amorphous SiO2 with 4.1 Si-CH3 per nm², methoxo(methyl)bis(methylcyclopentadienyl)hafnium adsorbed, 1.45 nm² cell
functional: r2SCAN+rVV10
remark: not checked against measurements; one patch of a glass that a learned potential made; the slab may have a lower form
molecular adsorption energy (negative if bound): -0.72 eV